Calculated properties

## tetragonal CuAg₂SiS₄ [#82]
DFT (r2SCAN) results
density of states within about 0.2 eV of the Fermi level: 0.790 states/eV per atom